Calculations on cleavage through a sheet of interstitial H in the (10-10) plane of GaN in P63mc (wurtzite structure, 6.04 H per nm² or 1 per primitive cell of the plane, neutral cell, cut between atomic planes 1.84 Å apart, with Ga and N outermost on both sides) with PBEsol on rescaled r²SCAN geometries (remark: not checked against measurements; the guests shear the closed cell, which makes the changes in the works too low) yield a relaxed ΔW_sep per H atom (bulk-to-surface E_seg, negative if embrittling) of -2.72 eV, a relative change in relaxed cleavage energy compared with the pristine crystal of -74.3 % and a relaxed cleavage energy (sum over both faces) of 0.912 J/m².